When the (001) surface of Ga4SiO8 (C2/m) (7.5 Å film) is calculated with HISS (remark: doubtful: it includes the strain energy of another functional's geometry), the surface formation energy is 1.47 J m⁻².

When Cu2GaAl3 (P-4m2) is calculated with PBEsol, the density of states within about 0.4 eV of the Fermi energy is 0.283 states/eV per atom.